DFT results

Q: What does DFT-PBEsol give for C at the (21-31) twin boundary in hcp Ru (one solute atom per 0.93 nm²) (remark: the same calculation in r2SCAN missed its lab check)?
A: The segregation energy from an interstitial site in bulk Ru (negative if bound) (most stable site) is -1.55 eV.